DFT results

- clean α-Al2O3(0001) slab, I atom (in I3Si; bonded to Si) of reacted SiI4 (split into I3Si (on Al and O) and I (on Al)), coverage 0.73 per nm²: r2SCAN ΔSCF on r2SCAN+rVV10 geometries (remark: not checked against measurements; other products may be lower) I 3d5/2 core-level shift (CLS) from the line of I bound to Si in gas-phase SiI4 -0.76 eV, initial-state term of ΔE_B(I 3d5/2) relative to I attached to Si in SiI4 gas -0.12 eV, final-state component ΔE_final of the I 3d5/2 shift from I bonded to Si in SiI4 gas -0.64 eV
- clean Si(100)-p(2×2) with buckled dimers, I atom (bonded to Si) of intact adsorbed SiH2I2, coverage 0.85 per nm²: PBEsol ΔSCF on r2SCAN+rVV10 geometries (remark: not checked against measurements; at best metastable, as a reacted form is lower) I 3d5/2 core-level shift (CLS) from the line of I bound to Si in gas-phase SiH2I2 -1.16 eV
- bare TiN(100), I atom (bonded to Hf, and to Ti of the surface; one of 4 alike) of intact adsorbed HfI4, coverage 0.86 per nm²: r2SCAN ΔSCF on r2SCAN+rVV10 geometries (remark: not checked against measurements) I 3d5/2 BE shift (after adding the work function of the surface without adsorbates, reference: I attached to Hf in HfI4 vapor) -3.35 eV, initial-state contribution to the iodine 3d5/2 chemical shift from iodine bonded to hafnium in HfI4 vapour, corrected by adding the adsorbate-free substrate's work function -1.41 eV, screening term in ΔE_B(I 3d5/2) relative to Hf-bound I in HfI4(g), with the adsorbate-free work function φ added to the Fermi-referenced E_B -1.94 eV
- bare (111)-oriented iridium surface, I atom (bonded to Hf, and to 3 Ir of the surface) of intact adsorbed HfI4, coverage 0.98 per nm²: r2SCAN ΔSCF on r2SCAN+rVV10 geometries (remark: not checked against measurements; partly dissociated, with a bond stretched by over 18%; at best metastable, as a reacted form is lower) I 3d5/2 BE shift (after adding the work function of the surface without adsorbates, reference: I attached to Hf in HfI4 vapor) -0.76 eV, initial-state contribution to the iodine 3d5/2 chemical shift from iodine bonded to hafnium in HfI4 vapour, corrected by adding the adsorbate-free substrate's work function 2.10 eV, screening term in ΔE_B(I 3d5/2) relative to Hf-bound I in HfI4(g), with the adsorbate-free work function φ added to the Fermi-referenced E_B -2.86 eV